SnCaCs2F6 (Fm-3m) | r²SCAN | minimum calcium–fluorine bond distance d_min: 2.25 angstrom | minimum tin–fluorine bond distance d_min: 2.38 angstrom | minimum cesium–fluorine bond distance d_min: 3.27 angstrom
PaCa3Na2S6 (C2/m) | HSE06 | computed VBM–CBM gap: 2.17 eV